Simulation summary

Ta<sub>2</sub>VCo<sub>9</sub> in P4/mmm, no. 123 was studied in r²SCAN, where its magnitude of the Ta spin magnetic moment with spin-orbit coupling equals 0.27 μB, its magnitude of the V spin magnetic moment with spin-orbit coupling equals 1.11 μB and its total spin magnetic moment with spin-orbit coupling equals 5.65 μB per formula unit.

NpPo in R-3m, no. 166 was studied in r²SCAN+rVV10, where its magnitude of the Np spin magnetic moment with spin-orbit coupling equals 3.92 μB.

Within r²SCAN, Ac<sub>2</sub>Pu<sub>2</sub>O<sub>7</sub> in Fd-3m, no. 227 is found to have a magnitude of the Pu spin magnetic moment with spin-orbit coupling of 3.39 μB and a total spin magnetic moment with spin-orbit coupling of 3.84 μB per formula unit.

LiPbUS<sub>4</sub> in Imma, no. 74 was studied in r²SCAN, where its magnitude of the U spin magnetic moment with spin-orbit coupling equals 1.09 μB.

Within r²SCAN, TiVSn<sub>4</sub> in I4/mcm, no. 140 is found to have a magnitude of the Ti spin magnetic moment with spin-orbit coupling of 1.06 μB, a magnitude of the V spin magnetic moment with spin-orbit coupling of 1.84 μB and a total spin magnetic moment with spin-orbit coupling of 0.71 μB per formula unit.

Within r²SCAN+rVV10, K<sub>3</sub>Cu<sub>2</sub>PuCl<sub>9</sub> in C2/m, no. 12 is found to have a magnitude of the Cu spin magnetic moment with spin-orbit coupling of 0.25 μB, a magnitude of the Pu spin magnetic moment with spin-orbit coupling of 4.26 μB and a total spin magnetic moment with spin-orbit coupling of 3.87 μB per formula unit.

Within r²SCAN+rVV10, LiNpICl<sub>4</sub> in C2/m, no. 12 is found to have a magnitude of the Np spin magnetic moment with spin-orbit coupling of 2.71 μB.

NiRhPt<sub>2</sub> in P4/mmm, no. 123 was studied in r²SCAN, where its magnitude of the Ni spin magnetic moment with spin-orbit coupling equals 0.97 μB, its magnitude of the Rh spin magnetic moment with spin-orbit coupling equals 0.85 μB, its magnitude of the Pt spin magnetic moment with spin-orbit coupling equals 0.41 μB and its total spin magnetic moment with spin-orbit coupling equals 2.53 μB per formula unit.

Within r²SCAN+U, Sr<sub>2</sub>CoSnO<sub>6</sub> in P4/mmm, no. 123 is found to have a magnitude of the Co spin magnetic moment with spin-orbit coupling of 2.47 μB.

Pu<sub>2</sub>TeF<sub>4</sub> in R-3m, no. 166 was studied in r²SCAN+U, where its magnitude of the Pu spin magnetic moment with spin-orbit coupling equals 4.31 μB.

Within r²SCAN, Ni<sub>2</sub>Pt<sub>5</sub>Si in Pbam, no. 55 is found to have a magnitude of the Ni spin magnetic moment with spin-orbit coupling of 0.95 μB.

Within r²SCAN, Na<sub>2</sub>RuTeO<sub>6</sub> in R3, no. 146 is found to have a magnitude of the Ru spin magnetic moment with spin-orbit coupling of 1.16 μB and a total spin magnetic moment with spin-orbit coupling of 2.00 μB per formula unit.

Within r²SCAN, PdPuOTe<sub>2</sub> in P4/nmm, no. 129 is found to have a magnitude of the Pu spin magnetic moment with spin-orbit coupling of 3.91 μB and a total spin magnetic moment with spin-orbit coupling of 4.35 μB per formula unit.

PaU<sub>3</sub>S<sub>4</sub> in R-3m, no. 166 was studied in r²SCAN, where its magnitude of the Pa spin magnetic moment with spin-orbit coupling equals 0.63 μB, its magnitude of the U spin magnetic moment with spin-orbit coupling equals 2.05 μB and its total spin magnetic moment with spin-orbit coupling equals 8.38 μB per formula unit.

Sr<sub>2</sub>CuNpO<sub>6</sub> in C2/m, no. 12 was studied in r²SCAN+U, where its magnitude of the Cu spin magnetic moment with spin-orbit coupling equals 0.67 μB and its magnitude of the Np spin magnetic moment with spin-orbit coupling equals 0.98 μB.

LiTl<sub>2</sub>MnBr<sub>5</sub> in Cmc2<sub>1</sub>, no. 36 was studied in r²SCAN+U+rVV10, where its magnitude of the Mn spin magnetic moment with spin-orbit coupling equals 4.55 μB.